Simulation summary

r2SCAN meta-GGA run on cubic NiAl (nickel monoaluminide) (space group Pm-3m), sheared along [11-1] on (112), cell otherwise free to relax (remark: past the first instability in r2SCAN) finished: relative volume change at 14% shear strain = 0.9 %, relative volume change at 17.5% shear strain = 1.4 %, relative volume change at 21% shear strain = 2.1 %, relative volume change at 24.5% shear strain = 2.9 %, relative volume change at 28% shear strain = 3.8 %, relative volume change at 31.5% shear strain = 4.8 %
r2SCAN meta-GGA run on cubic AlN (aluminum nitride) (space group F-43m), under uniaxial tension along [110], all other stress components relaxed finished: volume change at 1% tensile strain = 0.6 %, volume change at 2.5% tensile strain = 1.3 %, volume change at 5% tensile strain = 2.3 %, volume change at 7.5% tensile strain = 3.2 %, volume change at 10% tensile strain = 3.7 %, volume change at 12.5% tensile strain = 3.9 %
r2SCAN+rVV10 run on hexagonal WSe2 (tungsten diselenide) (space group P6_3/mmc), 2H polytype, pure shear stress on the (10-10) plane in the [-12-10] direction finished: relative volume change at 21% shear strain = 1.5 %, relative volume change at 24.5% shear strain = 1.4 %
r2SCAN meta-GGA run on hexagonal TaN (tantalum mononitride) (space group P-62m), ε-phase, [2-1-10] tension, all other stress components relaxed finished: volume change at 15% tensile strain = 8.4 %, volume change at 17.5% tensile strain = 10.0 %, volume change at 19% tensile strain = 11.0 %, volume change at 19.6% tensile strain = 11.4 %, volume change at 20% tensile strain = 11.7 %, volume change at 20.6% tensile strain = 12.1 %
r2SCAN meta-GGA run on Ge (space group Fd-3m), ordered alloy with Al on 1 of 16 Ge sites, neutral Ge15Al cell of symmetry F-43m, in tension along [111], other stresses relaxed finished: volume change at 1% tensile strain = 0.5 %, volume change at 2.5% tensile strain = 1.4 %, volume change at 5% tensile strain = 3.1 %, volume change at 7.5% tensile strain = 4.9 %, volume change at 10% tensile strain = 6.9 %, volume change at 12.5% tensile strain = 8.8 %
r2SCAN meta-GGA run on TaAl3 (space group I4/mmm), D022 structure, under a constant hydrostatic tension of 2 GPa, in tension along [001], other stresses relaxed, stress and strain counted from the hydrostatic state (remark: past the first instability in r2SCAN) finished: volume change at 30% tensile strain = 25.4 %